TiGeSi (Fdd2) (+1.2% shear strain between [100] and [001]) was studied in DFT-LDA, where its mean distance to the nearest neighbour equals 2.547 Å, its shortest distance from Ge to its first shell of neighbours equals 2.550 Å and its longest distance from Ge to its first shell of neighbours equals 2.801 Å.
Ba2FeTaO6 (P4/mmm) (-3% biaxial strain in the (001) plane, other dimensions held) was studied in GGA-PBE (remark: not the ground state), where its mean distance to the nearest neighbour equals 2.124 Å, its shortest distance from Ta to its first shell of neighbours equals 1.958 Å and its longest distance from Ta to its first shell of neighbours equals 1.986 Å.
ordered SrTi<sub>0.5</sub>Zr<sub>0.5</sub>O<sub>3</sub> (No. 123) (at the lattice parameters of Sr<sub>2</sub>HfZrO<sub>6</sub>) was studied in GGA-PBEsol, where its mean distance to the nearest neighbour equals 2.178 Å and its mean distance from the Ti site to its 6 nearest neighbours equals 2.023 Å.
Within GGA-PBEsol, a free-standing 2D crystal of cadmium chloride (isotropic in-plane strain of +2%) is found to have a mean distance to the nearest neighbour of 2.642 Å, a height between the outermost atoms of 2.777 Å, a shortest distance from Cl to its first shell of neighbours of 2.642 Å and a longest distance from Cl to its first shell of neighbours of 2.642 Å.
Within GGA-PBEsol, AuAgCd<sub>2</sub> (No. 225) is found to have a mean distance to the nearest neighbour of 2.870 Å, a lattice constant a of 6.629 Å and a mean distance from the Cd site to its 8 nearest neighbours of 2.870 Å. In the lab, it shows a = 6.646 Å (Heusler, 24.82 Ag, 25.11 Au, 50.07 at.% Cd).
cotunnite HfO2 (Pnma) (+2% biaxial strain in the (010) plane, other dimensions held) was studied in GGA-PBE, where its mean distance to the nearest neighbour equals 2.162 Å, its shortest distance from Hf to its first shell of neighbours equals 2.160 Å and its longest distance from Hf to its first shell of neighbours equals 2.265 Å.
A free-standing 2D crystal of Hf<sub>4</sub>SnSe<sub>10</sub> was studied in GGA-PBEsol, where its mean distance to the nearest neighbour equals 2.643 Å, its height between the outermost atoms equals 3.515 Å, its lattice constant a equals 3.726 Å, its lattice constant b equals 32.40 Å and its mean distance from the Sn site to its 6 nearest neighbours equals 2.713 Å.
NbWSe<sub>4</sub> (No. 187) (at the lattice parameters of NbWS<sub>4</sub>) was studied in rev-vdW-DF2, where its mean distance to the nearest neighbour equals 2.538 Å and its mean distance from the Se site to its 3 nearest neighbours equals 2.538 Å.
Within GGA-PBEsol, CdCu<sub>3</sub>SnSiO<sub>8</sub> (No. 160) (-3% biaxial strain parallel to (0001), zero out-of-plane strain) is found to have a mean distance to the nearest neighbour of 1.838 Å, a shortest distance from Cu to its first shell of neighbours of 1.909 Å and a longest distance from Cu to its first shell of neighbours of 2.224 Å.
FePdAs2Se2 (P21) (+3% shear strain between [100] and [010]) was studied in GGA-PBEsol, where its mean distance to the nearest neighbour equals 2.351 Å, its shortest distance from Se to its first shell of neighbours equals 2.321 Å and its longest distance from Se to its first shell of neighbours equals 2.585 Å.
Within GGA-PBEsol, FeCoNi2 (Pmm2) (+2.4% biaxial strain in the (100) plane, other dimensions held) is found to have a mean distance to the nearest neighbour of 2.476 Å, a shortest distance from Ni to its first shell of neighbours of 2.477 Å and a longest distance from Ni to its first shell of neighbours of 2.554 Å.
ordered InTe<sub>0.375</sub>Se<sub>0.375</sub>S<sub>0.25</sub> (No. 6) (+2% biaxial strain parallel to (001), zero out-of-plane strain) was studied in r2SCAN+D3(BJ), where its mean distance to the nearest neighbour equals 2.684 Å, its shortest distance from Se to its first shell of neighbours equals 2.688 Å and its longest distance from Se to its first shell of neighbours equals 2.712 Å.